Computed values

crystal, symmetry, system, functional, remark, isotropic hyperfine parameter a for ²⁷Al [MHz], ²⁷Al anisotropic hyperfine constant b (A∥ = a + 2b) [MHz]
alpha-Al2O3, R-3c, "carbon–vacancy defect pair (CO–VO), charge +1, spin 1/2, about C1 symmetry, nucleus: Al with 5 O at 1.84 to 2.06 Å and 1 C at 2.08 Å, 2.08 Å from the atom with the most spin", DD-PBE0 on HSE06 geometries, the isotropic part lacks core polarization, 78.3, 8.33